Relaxed structures from a DFT study of CH2CC adsorbed on Ir(100)

They can include metastable forms and reference structures, such as a clean host or a free molecule. Learned potentials proposed many of the starting structures, and made any amorphous part.

A slab (C3H2Ir80), relaxed in rev-vdW-DF2 with the first 48 atoms held:
85
Lattice="10.9144 0 0 0 10.9144 0 0 0 25" pbc="T T F"
Ir 0 0 6
Ir 2.729 0 6
Ir 5.457 0 6
Ir 8.186 0 6
Ir 0 2.729 6
Ir 2.729 2.729 6
Ir 5.457 2.729 6
Ir 8.186 2.729 6
Ir 0 5.457 6
Ir 2.729 5.457 6
Ir 5.457 5.457 6
Ir 8.186 5.457 6
Ir 0 8.186 6
Ir 2.729 8.186 6
Ir 5.457 8.186 6
Ir 8.186 8.186 6
Ir 1.364 1.364 7.929
Ir 4.093 1.364 7.929
Ir 6.822 1.364 7.929
Ir 9.55 1.364 7.929
Ir 1.364 4.093 7.929
Ir 4.093 4.093 7.929
Ir 6.822 4.093 7.929
Ir 9.55 4.093 7.929
Ir 1.364 6.822 7.929
Ir 4.093 6.822 7.929
Ir 6.822 6.822 7.929
Ir 9.55 6.822 7.929
Ir 1.364 9.55 7.929
Ir 4.093 9.55 7.929
Ir 6.822 9.55 7.929
Ir 9.55 9.55 7.929
Ir 0 0 9.859
Ir 2.729 0 9.859
Ir 5.457 0 9.859
Ir 8.186 0 9.859
Ir 0 2.729 9.859
Ir 2.729 2.729 9.859
Ir 5.457 2.729 9.859
Ir 8.186 2.729 9.859
Ir 0 5.457 9.859
Ir 2.729 5.457 9.859
Ir 5.457 5.457 9.859
Ir 8.186 5.457 9.859
Ir 0 8.186 9.859
Ir 2.729 8.186 9.859
Ir 5.457 8.186 9.859
Ir 8.186 8.186 9.859
Ir 1.364 1.358 11.816
Ir 4.084 1.372 11.798
Ir 6.821 1.369 11.811
Ir 9.557 1.367 11.802
Ir 1.366 4.091 11.81
Ir 4.091 4.09 11.807
Ir 6.822 4.089 11.816
Ir 9.555 4.089 11.806
Ir 1.369 6.824 11.814
Ir 4.094 6.82 11.814
Ir 6.817 6.812 11.83
Ir 9.548 6.829 11.818
Ir 1.365 9.55 11.827
Ir 6.824 9.537 11.823
Ir 4.095 9.559 11.822
Ir 9.547 9.555 11.835
Ir 2.73 0.01 13.639
Ir 10.912 0.009 13.643
Ir 0.002 2.728 13.634
Ir 2.727 2.73 13.634
Ir 5.448 2.735 13.633
Ir 8.194 2.724 13.632
Ir 0.01 5.447 13.634
Ir 5.447 5.444 13.635
Ir 8.198 5.424 13.623
Ir 2.728 5.451 13.636
Ir 0.025 8.179 13.638
Ir 2.736 8.182 13.637
Ir 5.428 0.029 13.736
Ir 8.201 0.011 13.746
Ir 5.404 8.148 13.738
Ir 8.29 8.101 13.782
C 6.79 10.064 14.837
C 6.744 8.692 15.197
C 7.721 7.926 15.896
H 7.477 6.904 16.188
H 8.434 8.451 16.539

A slab (C3H2Ir80), relaxed in rev-vdW-DF2 with the first 48 atoms held:
85
Lattice="10.9144 0 0 0 10.9144 0 0 0 25" pbc="T T F"
Ir 0 0 6
Ir 2.729 0 6
Ir 5.457 0 6
Ir 8.186 0 6
Ir 0 2.729 6
Ir 2.729 2.729 6
Ir 5.457 2.729 6
Ir 8.186 2.729 6
Ir 0 5.457 6
Ir 2.729 5.457 6
Ir 5.457 5.457 6
Ir 8.186 5.457 6
Ir 0 8.186 6
Ir 2.729 8.186 6
Ir 5.457 8.186 6
Ir 8.186 8.186 6
Ir 1.364 1.364 7.929
Ir 4.093 1.364 7.929
Ir 6.822 1.364 7.929
Ir 9.55 1.364 7.929
Ir 1.364 4.093 7.929
Ir 4.093 4.093 7.929
Ir 6.822 4.093 7.929
Ir 9.55 4.093 7.929
Ir 1.364 6.822 7.929
Ir 4.093 6.822 7.929
Ir 6.822 6.822 7.929
Ir 9.55 6.822 7.929
Ir 1.364 9.55 7.929
Ir 4.093 9.55 7.929
Ir 6.822 9.55 7.929
Ir 9.55 9.55 7.929
Ir 0 0 9.859
Ir 2.729 0 9.859
Ir 5.457 0 9.859
Ir 8.186 0 9.859
Ir 0 2.729 9.859
Ir 2.729 2.729 9.859
Ir 5.457 2.729 9.859
Ir 8.186 2.729 9.859
Ir 0 5.457 9.859
Ir 2.729 5.457 9.859
Ir 5.457 5.457 9.859
Ir 8.186 5.457 9.859
Ir 0 8.186 9.859
Ir 2.729 8.186 9.859
Ir 5.457 8.186 9.859
Ir 8.186 8.186 9.859
Ir 1.36 1.362 11.814
Ir 4.095 1.357 11.818
Ir 6.825 1.374 11.83
Ir 9.549 1.366 11.814
Ir 1.363 4.095 11.81
Ir 4.088 4.097 11.806
Ir 6.821 4.097 11.816
Ir 9.552 4.096 11.807
Ir 1.364 6.828 11.816
Ir 4.086 6.819 11.802
Ir 6.822 6.817 11.811
Ir 9.559 6.814 11.798
Ir 4.096 9.546 11.835
Ir 9.547 9.541 11.822
Ir 1.364 9.55 11.827
Ir 6.819 9.564 11.823
Ir 2.704 0.007 13.637
Ir 10.907 0.004 13.637
Ir 0 2.735 13.636
Ir 2.719 2.739 13.634
Ir 8.196 2.742 13.635
Ir 5.445 2.762 13.623
Ir 0.001 5.456 13.634
Ir 2.726 5.458 13.634
Ir 5.449 5.461 13.632
Ir 8.195 5.451 13.633
Ir 2.731 8.177 13.643
Ir 10.913 8.176 13.639
Ir 8.238 0.038 13.738
Ir 5.442 8.175 13.745
Ir 8.214 8.157 13.736
Ir 5.353 0.085 13.782
C 6.852 9.036 14.837
C 6.899 10.409 15.197
C 5.92 0.258 15.896
H 6.161 1.279 16.19
H 5.209 10.642 16.538
